Simulation summary

compound, symmetry, theory, cell volume per atom [Å^3/atom]
monoclinic sodium lithium vanadium selenide (NaLiV2Se4), "C2/m, no. 12", HSE06 hybrid DFT, 17.6
orthorhombic W-Rh compound WRh2, "Pnma, no. 62", GGA-PBEsol, 14.1
SrZn2F6, C2/m, r2SCAN+SOC, 14.6
tetragonal Sc2PN, "P4/mmm, no. 123", r2SCAN meta-GGA, 15.3